DFT results

transition-state theory on HSE06-D3(BJ)//r2SCAN+rVV10 with a ωB97M-V cluster correction run on Si0.5Ge0.5(100), with OH on each dimer's Si and H on its Ge, on alternate sides of the row, etch step (*Ge)(*GeH)(*Si)Si(OH) + HF(g) + H2O(g) → (*Ge)(*GeH)SiF(OH) + *SiH + H2O(g) (HF breaking the Si-Si back bond, with H2O as the proton's relay), at the Si that starts bonded to O at 1.66, Si at 2.36, Ge at 2.40 and Ge at 2.47 Å, whose 2.36 Å bond breaks, 1.22 nm² cell (remark: r2SCAN+rVV10 missed its lab check on barriers; one random arrangement of the alloy; other bonds change too) finished: log10(k/s⁻¹) for barrier crossing from the adsorbed state at 25 °C = -15.4, log10(k/s⁻¹) for barrier crossing from the adsorbed state at 250 °C = -3.6, log10(k/s⁻¹) for barrier crossing from the adsorbed state at 600 °C = 2.7
r2SCAN-D4/SMD//B3LYP-D4 with 12 explicit outer waters run on acid dissociation equilibrium [Ga(C3H4N2)(H2O)5]³⁺ ⇌ [Ga(C3H4N2)(OH)(H2O)4]²⁺ + H⁺ in water, ligand, in any protonation state: pyrazole (remark: the same calculation in ωB97M-V/SMD missed its lab check; the method's mean absolute error on like measurements is 2.6 log units) finished: acidity constant pK_a at 25 °C = 0.2
HISS run on indium gallium zinc oxide (space group P2/m), point defect Cr(Ga), cation-ordered structure, total magnetic moment 2 μB for q = +1 and 3 μB for q = 0 (remark: such values missed their lab check) finished: Franck–Condon energy E_FC in final charge state +1, from the ground-state geometry of initial charge state 0 = 1.47 eV, Huang–Rhys factor for lattice relaxation after the charge-state change 0 → +1, evaluated in charge state +1 = 37, effective phonon frequency ħΩ for charge state +1 in the +1/0 configuration coordinate diagram = 37 meV, Franck–Condon energy E_FC in final charge state 0, from the ground-state geometry of initial charge state +1 = 1.56 eV, Huang–Rhys factor for lattice relaxation after the charge-state change +1 → 0, evaluated in charge state 0 = 42, effective phonon frequency ħΩ for charge state 0 in the +1/0 configuration coordinate diagram = 34 meV
optB88-vdW//r2SCAN+rVV10 run on clean (0001) facet of Ru, reaction Ru(tmm)(CO)3 → Ru(tmm)(CO)2* + CO* (Ru(tmm)(CO)3 = tricarbonyl(trimethylenemethane)ruthenium) at a full inhibitor layer of thiophene (bound by thiophene → C4H4S*; 2.5 per nm²), less one molecule per cell,, 1.57 nm² of surface per supercell (remark: not checked against measurements; the inhibitors move aside, over an unknown barrier) finished: reaction energy to the adsorbed products, relative to the separated reactants = -1.85 eV
HSE06 on r2SCAN+rVV10 geometries run on Zn-Ti codoped zincblende AlN with 4.17% and 4.17% of the cations replaced, respectively, no applied stress, one SQS realization with cell contents Al44Zn2Ti2N48 (remark: not checked against measurements) finished: relative energy with respect to the wurtzite phase = 60.4 meV per formula unit
transition-state theory on r2SCAN+rVV10 run on clean (110) facet of W, reaction HfCpCl3 → C5H4Cl3Hf* + H* (by C-H scission; HfCpCl3 = trichloro(cyclopentadienyl)hafnium), 1.13 nm² supercell, gas pressure 10 Pa (remark: this method missed its lab check on sticking probabilities; a lower path may exist; the adsorbed molecule has a nearly broken bond; with estimated vibrations) finished: common logarithm of the net per-site reaction rate in s⁻¹ at 150 °C, competition from other reactions ignored = 4.1, common logarithm of the net per-site reaction rate in s⁻¹ at 250 °C, competition from other reactions ignored = 4.1, common logarithm of the net per-site reaction rate in s⁻¹ at 350 °C, competition from other reactions ignored = 4.1, common logarithm of the net per-site reaction rate in s⁻¹ at 450 °C, competition from other reactions ignored = 4.0
PBEsol ΔSCF on r2SCAN+rVV10 geometries run on bare Rh(111), surface Rh atom (bonded to 9 Rh, and to O of the adsorbate; 0.1 Å above the adsorbate-free surface's top heavy atom; one of 3 alike) beside intact adsorbed O2, coverage 1.01 per nm² finished: binding energy of the Rh 3d5/2 photoemission line (zero at the Fermi level, calibrated using one measured line) = 307.02 eV, Rh 3d5/2 binding energy shift relative to the substrate peak = -0.20 eV
rev-vdW-DF2 run on substitutional Ge impurity at a lattice site 4.6 Å beneath the (110) surface of Ta finished: height h of Ge above the top atoms of the bare surface = -4.58 Å, distance of Ge from the ideal lattice position = 0.01 Å, shortest Ge–Ta distance = 2.86 Å, AIM atomic charge q_Ge = -0.90 e, greatest distance moved by a host atom = 0.05 Å
RPBE ΔSCF on r2SCAN+rVV10 geometries run on bare, unpassivated NiSi(010) (space group No. 62, Pnma setting, b shortest), C atom (bonded to 3 H and C; one of 2 alike) of intact adsorbed HNEt2, coverage 0.89 × 10¹⁴ cm⁻² (remark: its lab check passed, but had no case like this; the thin slab distorts; the surface is metastable, as it has a lower form; the hole is probably overscreened in this small cell) finished: binding energy of the C 1s photoemission line (zero at the Fermi level, calibrated using one measured line) = 285.45 eV
harmonic transition-state theory on optB88-vdW//rev-vdW-DF2 run on the reaction Mo((CH3)3CNH)((CH3)3CN)(NH3)* → Mo((CH3)3CN)(NH3)* + (CH3)3CNH* on Mo/N-terminated β-Mo2N(001) (remark: the same calculation in rev-vdW-DF2 missed its lab check on barriers; the program warned about an electronic state) finished: log10 of the forward rate coefficient in s⁻¹ at 200 °C = 1.4, log10 of the forward rate coefficient in s⁻¹ at 300 °C = 3.4, log10 of the forward rate coefficient in s⁻¹ at 400 °C = 4.9, log10 of the reverse rate constant in s⁻¹ at 300 °C, per site at unit coverages = 10.1
PBEsol with a finer k-mesh on r2SCAN+rVV10 geometries run on a shorted capacitor of polar (Pca21) Hf0.5Zr0.5O2 (111) between Ru(0001) electrodes, 6 cation planes thick, ordered alloy, hcp Ru strained to fit the film, abrupt single-domain model, polarization counted from cubic fluorite, polarized from bottom to top, with one O vacancy just above cation plane 1 from the bottom (by its place in the cubic fluorite), on a site that is fourfold in the bulk, one per 45 Å², neutral cell (remark: not checked against measurements) finished: uncorrected E_vac relative to O2 at 0 K = 4.53 eV
DD-RSH-CAM run on β-trisilicon tetranitride, point defect Be(Si) finished: FWHM at 300 K of the luminescence from electron capture by a centre of charge -1 = 0.75 eV